DFT results

Q: What does GGA-PBEsol give for rhombohedral NbTaAg2O6 (space group R-3)?
A: The hole effective mass m_h* harmonically averaged over directions is 1.831 m_0.

Q: What does GGA-PBEsol give for Ba2SnTiO6 (space group Fm-3m) (-1% uniaxial strain along [001])?
A: The cell volume per atom is 13.3 A^3/atom.

Q: What does r²SCAN give for a 2D sheet of NbScSe6 (constrained to the LuNbSe6 lattice) (remark: doubtful)?
A: The vacuum work function is 5.75 eV.

Task: estimate the GGA-PBEsol result for cubic BiAu2Ag (space group F-43m) (constrained to the AgAu2Sn lattice).
Answer: D(E) averaged from about 0.2 eV below to about 0.2 eV above E_F 0.393 states/eV per atom and mean magnitude of the group velocity on the Fermi surface 9.849 10⁵ m/s